{"formula": "hexagonal FeTaSe2Te2", "sg": "P-6m2", "xc": "rVV10", "energy of formation [eV per atom]": -0.36}